DFT results

GGA-PBEsol predicts that P$_{\mathrm{As}}$ in a sheet of arsenic (1 in 32) (remark: doubtful: the cell's symmetry or starting geometry may have kept it from a lower structure) has a lattice constant a of 3.684 Å, a lattice constant b of 4.425 Å, a height between the outermost atoms of 2.464 Å and a change in area per atom of -0.374 %.

PW91 gives a (11$\bar{2}$0)-oriented rhombohedral Pb$_{5}$SSe$_{2}$Te$_{2}$ surface [R3m] (8.8 Å film) an electron affinity of 3.60 eV.

PBE+D4+U predicts that rhombohedral Zn$_{9}$Te$_{8}$Cl [R3m] (far pair) (remark: doubtful: it includes the strain energy of another functional's geometry) has an interaction energy of the pair (negative for attraction) of 0.076 eV.

GGA-PBE predicts that CuFeOSe [P3m1] (remark: not the ground state) has a volume of 15.7 Å³ per atom.

MACE-MPA-0 (machine-learned potential) gives Al4SiO8 [C2/m] a shear modulus (Hill average) of 107.3 GPa, a Young's modulus (Hill average) of 270.2 GPa, a Poisson's ratio (Hill average) of 0.259, a longitudinal speed of sound in a polycrystal of 9.795 km/s, a transverse speed of sound in a polycrystal of 5.584 km/s and an elastic Debye temperature of 863.4 K.

GGA-PBE predicts that hexagonal ordered Hf$_{0.5}$Zr$_{0.5}$N [P$\bar{6}$m2] has an elastic constant C33 of 529.0 GPa, an elastic constant C44 of 112.0 GPa, a Poisson's ratio (Hill average) of 0.253, a longitudinal speed of sound in a polycrystal of 6.629 km/s, a transverse speed of sound in a polycrystal of 3.813 km/s and an elastic Debye temperature of 552.0 K.

HSE predicts that a (100)-oriented orthorhombic ordered GaP$_{0.5}$Sb$_{0.5}$ surface [Pmn2$_{1}$] (8.3 Å film) has a calculated band gap of 1.89 eV.

GGA-PBEsol gives In substituting for Ge (site 1 of 5) in Ge5SiN8 [Pm] (1 in 10) a lattice constant a of 8.043 Å, a lattice constant b of 3.082 Å, a lattice constant c of 8.095 Å, a mean distance from the doped site to its 4 nearest neighbours of 2.038 Å and a change in volume per atom of 3.476 %.